First-principles data

formula	symmetry	system	theory	computed direct band gap [eV]
Cd4MgSe5	I-4, #82	-	r2SCAN meta-GGA	1.469
Tl4CsI5	Immm, #71	(100) slab, slab thickness = 9.9 Å	r2SCAN meta-GGA	3.208